{"formula": "hexagonal YPdPb", "sg": "P-62m, #189", "case": "at the r2SCAN equilibrium geometry", "xc": "r2SCAN + Boltzmann transport with a constant mean free path", "remark": "this method missed its lab check; so anisotropic that a polycrystal's value can lie far from the mean", "weak-field ordinary Hall coefficient at 295 K with the magnetic field along the a axis [×10⁻¹⁰ m³/C]": -0.150, "normal Hall coefficient at 295 K in a weak magnetic field parallel to c (negative for n-type conduction) [×10⁻¹⁰ m³/C]": 26.8, "ordinary RH at 295 K (low-field limit, directional average, negative if electron-like) [×10⁻¹⁰ m³/C]": 8.83}
{"formula": "tetragonal MgGa", "sg": "I4_1/a, #88", "case": "at the r2SCAN equilibrium geometry", "xc": "HSE06 + Boltzmann transport with a constant relaxation time", "remark": "the same calculation in r2SCAN missed its lab check on Hall coefficients for a constant mean free path", "weak-field ordinary Hall coefficient at 295 K with the magnetic field along the a axis [×10⁻¹⁰ m³/C]": -0.326, "normal Hall coefficient at 295 K in a weak magnetic field parallel to c (negative for n-type conduction) [×10⁻¹⁰ m³/C]": 1.57, "ordinary RH at 295 K (low-field limit, directional average, negative if electron-like) [×10⁻¹⁰ m³/C]": 0.306}
{"formula": "Pd5GaP", "sg": "P4/mmm", "case": "r2SCAN structure", "xc": "LAK + Boltzmann transport with a constant relaxation time", "remark": "the same calculation in r2SCAN missed its lab check on Hall coefficients for a constant mean free path; the lattice has imaginary phonons at 295 K in one or more functionals; the mean Hall coefficient's sign depends on the scattering that is assumed", "weak-field ordinary Hall coefficient at 295 K with the magnetic field along the a axis [×10⁻¹⁰ m³/C]": 3.33, "normal Hall coefficient at 295 K in a weak magnetic field parallel to c (negative for n-type conduction) [×10⁻¹⁰ m³/C]": 0.852, "ordinary RH at 295 K (low-field limit, directional average, negative if electron-like) [×10⁻¹⁰ m³/C]": 2.50}
{"formula": "trigonal CaAl2Si2", "sg": "P-3m1, #164", "case": "at the r2SCAN equilibrium geometry", "xc": "HSE06 + Boltzmann transport with a constant mean free path", "remark": "the same calculation in r2SCAN missed its lab check; its Fermi surface is small, so slight doping could change this greatly; a component's sign depends on the scattering that is assumed; may not be converged; so anisotropic that a polycrystal's value can lie far from the mean", "weak-field ordinary Hall coefficient at 295 K with the magnetic field along the a axis [×10⁻¹⁰ m³/C]": -52.3, "normal Hall coefficient at 295 K in a weak magnetic field parallel to c (negative for n-type conduction) [×10⁻¹⁰ m³/C]": -71.7, "ordinary RH at 295 K (low-field limit, directional average, negative if electron-like) [×10⁻¹⁰ m³/C]": -58.8}
{"formula": "orthorhombic Li2La2Si3", "sg": "Cmcm, #63", "case": "r2SCAN cell and atomic positions, with b > c > a", "xc": "PBEsol + Boltzmann transport with a constant mean free path", "remark": "the same calculation in r2SCAN missed its lab check; the mean Hall coefficient's sign depends on the scattering that is assumed; so anisotropic that a polycrystal's value can lie far from the mean", "weak-field ordinary Hall coefficient at 295 K with the magnetic field along the a axis [×10⁻¹⁰ m³/C]": -49.7, "ordinary low-field Hall coefficient RH for B ∥ b at 295 K (negative for electrons) [×10⁻¹⁰ m³/C]": 2.03, "normal Hall coefficient at 295 K in a weak magnetic field parallel to c (negative for n-type conduction) [×10⁻¹⁰ m³/C]": 10.6, "ordinary RH at 295 K (low-field limit, directional average, negative if electron-like) [×10⁻¹⁰ m³/C]": -12.4}
{"formula": "CsCl-type RhAl", "case": "at the r2SCAN equilibrium geometry", "xc": "HSE06 + Boltzmann transport with a constant mean free path", "remark": "the same calculation in r2SCAN missed its lab check; the mean Hall coefficient's sign depends on the scattering that is assumed", "low-field ordinary Hall constant at 295 K (positive if hole-like) [×10⁻¹⁰ m³/C]": -2.28}
{"formula": "V2AlC MAX phase", "case": "at the r2SCAN equilibrium geometry", "xc": "PBEsol + Boltzmann transport with a constant relaxation time", "remark": "the same calculation in r2SCAN missed its lab check on Hall coefficients for a constant mean free path; a component's sign depends on the scattering that is assumed; so anisotropic that a polycrystal's value can lie far from the mean", "weak-field ordinary Hall coefficient at 295 K with the magnetic field along the a axis [×10⁻¹⁰ m³/C]": -2.48, "normal Hall coefficient at 295 K in a weak magnetic field parallel to c (negative for n-type conduction) [×10⁻¹⁰ m³/C]": 0.379, "ordinary RH at 295 K (low-field limit, directional average, negative if electron-like) [×10⁻¹⁰ m³/C]": -1.53}
{"formula": "buckhornite (Pb2BiAuTe2S3)", "case": "r2SCAN cell and atomic positions, with b > c > a", "xc": "PBEsol + Boltzmann transport with a constant relaxation time", "remark": "the same calculation in r2SCAN missed its lab check on Hall coefficients for a constant mean free path; without dispersion, so weakly bound layers or chains may lie too far apart; so anisotropic that a polycrystal's value can lie far from the mean; numerically unsure, as it hardly conducts in one direction", "weak-field ordinary Hall coefficient at 295 K with the magnetic field along the a axis [×10⁻¹⁰ m³/C]": 5.00, "ordinary low-field Hall coefficient RH for B ∥ b at 295 K (negative for electrons) [×10⁻¹⁰ m³/C]": -4.52, "normal Hall coefficient at 295 K in a weak magnetic field parallel to c (negative for n-type conduction) [×10⁻¹⁰ m³/C]": -32.6, "ordinary RH at 295 K (low-field limit, directional average, negative if electron-like) [×10⁻¹⁰ m³/C]": -10.7}